| Crystal | Space group | System | experimental value | Theory | Remark | Computed electronic band gap [eV] |
|---|---|---|---|---|---|---|
| Ta4Co5IrAl6 | Fmm2 | - | - | SOGGA | - | 0.0 |
| Ag1 Mg6 Pt2 | P-3m1 | - | - | HSE12 | - | 0.0 |
| Al1 Co2 Zr2(100) slab | P4/mbm | 10.3 Å film | - | PBEsol | - | 0.0 |
| calcium zirconate | - | film with its surfaces parallel to the (010) planes, about 10 Å thick (on the ordered crystal's own axes), with Mg for the outermost Ca | - | HSE06 | - | 4.1 |
| C8 Co1 Cu1 N12 | Cmmm | - | - | r²SCAN | not the ground state; doubtful | 0.0 |
| As4 Ni1 Pd3 Y4 | Pm | - | - | r²SCAN | - | 0.0 |
| Al1 As1 In1 Sb1(11-20) slab | P3m1 | 17.3 Å film | - | HISS | - | 1.4 |
| Bi2 Hg1(10-10) slab | P-3m1 | 11.7 Å film | - | HISS+SOC | - | 0.0 |
| Ag1 Cu8(10-11) slab | R-3 | 11.3 Å film | - | HSE06 | - | 0.0 |
| Pt3 S5 Se5 Ti2 | Cm | - | - | r2SCAN+D3(BJ) | doubtful: the cells may differ in a second way, such as a distortion that only some of them made, so their differences needn't come from the stated change | 0.3 |
| Ti2RhSi2 | P4/mbm | (100) surface, 6.1 Å film | - | LDA | - | 0.0 |
| scheelite-type yttrium orthovanadate(101) slab | I4_1/a | 13.7 Å film | bulk YVO4 (I41/amd): band gap 3.8 eV | HSE06 | - | 4.7 |